DFT results

Crystal	System	Functional	Remark	Binding energy (positive if bound) relative to 2 free H atoms (Fermi level at the VBM of Al0.25Ga0.75N) [eV]
near-interface O vacancy complexed with 2 H atoms at Al$_2$O$_3$/Al$_{0.25}$Ga$_{0.75}$N(0001)	0.8 Å from the Ga-face Al$_{0.25}$Ga$_{0.75}$N (0001) interface (interface 1) into the amorphous Al$_2$O$_3$	HISS	one site in one model; a nearby site is lower; a lower state of another sort isn't counted; a lower structure may be missing; the passivant doesn't stay bonded at the defect; includes a wider rearrangement of the stack; its depth differs with its charge; not checked against measurements	9.18